SiO2 (amorphous, surface OH: 4.1 nm⁻²), band of the bend of OH bonded to Si (mixed with the Si-O stretch of OH bonded to Si; motion of the slab's own bonds; the lower in wavenumber of 2 such; one mode per cell) at the reacting site before the step O-H* + SiHCl3 → O-SiHCl2* + HCl, cell area 1.5 nm² by rev-vdW-DF2 (remark: not checked against measurements; one small patch, and a learned potential made the glass; less sure, as it couples to atoms that were held) → infrared intensity per cell for polarization perpendicular to the surface 20 km/mol
Si(001)-2×1 with all other surface sites capped by H, band of the umbrella of SnH3 bonded to Ge (one mode per cell) at the reacting site after the step SnH4(g) → SnH3* + H* (at the two atoms of one dimer (bare Ge and bare Ge)), cell area 2.4 nm² by DFT (PBEsol) (remark: not checked against measurements; the product may have lower forms; rough, from few k-points) → integrated IR absorption intensity per cell, summed over both in-plane polarisations 180 km/mol
β-Si3N4(0001) with 6.0 NH2 and 6.0 NH per nm², band of the antisymmetric N-H stretch of weakly hydrogen-bonded NH2 bonded to Si (9 modes per cell), 1.5 nm² cell by rev-vdW-DF2 (remark: not checked against measurements) → infrared intensity per cell for polarization perpendicular to the surface 33 km/mol
hydroxylated monoclinic HfO2(-111), with 2.3 terminal OH and 2.3 bridging OH per nm², band of the bend of OH bonded to Hf (one mode per cell) at the reacting site before the step (O)2HfCl2* + H2O → (O)2HfCl(OH)* + HCl (earlier: HfCl4 binds at O-H and loses Cl as HCl, then the grafted group loses Cl as HCl to another O-H), 1.3 nm² cell by DFT (PBEsol) (remark: not checked against measurements; rough, from few k-points) → integrated IR absorption intensity per cell, summed over both in-plane polarisations 130 km/mol
2×1-reconstructed (100) face of germanium with one hydrogen atom chemisorbed on every dimer atom, band of the antisymmetric C-H stretch of CH3 bonded to N (2 modes per cell) at the reacting site after the step Ge-H* + SiMe3(NMe2) → Ge-NMe2* + SiHMe3, cell area 1.3 nm² by r2SCAN+rVV10 (remark: not checked against measurements; this method's intensities are noisy on Si and Ge, and weak ones by twofold or more; the product may have lower forms) → infrared intensity per cell for polarization perpendicular to the surface 18 km/mol
AlN(0001) with OH and H2O coadsorbed in a 3:1 ratio and occupying all top-layer Al sites, band of the Al-O stretch of OH2 bonded to Al (mixed with the motion of the slab's own bonds; 2 modes per cell), cell area 1.0 nm² by DFT (PBEsol) (remark: not checked against measurements; the slab has an unscreened polarization field; rough, from few k-points) → integrated IR absorption intensity per cell, summed over both in-plane polarisations 32 km/mol